DFT results

At the DFT (r2SCAN) level, AlNiCu (Imma) shows a volume per atom of 12 Å³ per atom.
At the DFT (PBEsol) level, rhombohedral calcium palladium silicide Ca<sub>2</sub>Pd<sub>3</sub>Si (R-3m) ((11-20)-plane biaxial strain: -1%) (remark: without LO-TO splitting) shows a top zone-centre optical mode of 300 cm⁻¹.
At the DFT (r2SCAN) level, rhombohedral aluminum gallium nitride AlGa<sub>5</sub>N<sub>6</sub> (R3) shows a bulk elastic modulus of 199 GPa.
At the DD-PBE0+SOC level, rhombohedral Pb<sub>2</sub>Zn<sub>3</sub>Se<sub>3</sub>Te<sub>2</sub> (R3m) (using the Cd<sub>2</sub>Zn<sub>3</sub>Se<sub>3</sub>Te<sub>2</sub> cell parameters) shows a computed minimum direct band gap of 1.309 eV.
At the r²SCAN+D3(BJ)-ATM level, 4H-SnS<sub>2</sub> (+1.5% [1-100]/[11-20] shear strain) shows a computed minimum direct band gap of 1.893 eV. Experiment gives unstrained SnS2 (CdI2 type (C6), P-3m1) a smallest direct gap of 2.88 eV (direct transition, optical absorption).
According to DFT (PBEsol), monoclinic barium magnesium sulfide Ba<sub>5</sub>MgS<sub>6</sub> (C2/m) (remark: doubtful) has a CBM effective mass of 0.46 m₀.
At the DFT (PBEsol) level, orthorhombic PbSn<sub>3</sub>Se<sub>2</sub>S<sub>2</sub> (Cmmm) shows a Hill-averaged shear modulus G<sub>H</sub> of 32.06 GPa, a Hill Young's modulus E<sub>H</sub> of 81.17 GPa, a maximum zone-centre vibrational frequency of the computational cell of 204.6 cm⁻¹, a ν<sub>H</sub> of 0.266, a longitudinal wave velocity of the polycrystalline aggregate of 3.968 km/s and a polycrystalline shear wave velocity of 2.240 km/s.
At the Stillinger-Weber (force field) level, rhombohedral Cd<sub>4</sub>HgSSe<sub>4</sub> (R3m) (under biaxial strain of +1.6% in the (0001) plane, other dimensions fixed) shows an E<sub>strained</sub> − E<sub>unstrained</sub> of 5.594 meV per atom and an average in-plane stress (tensile positive) of 2.003 GPa.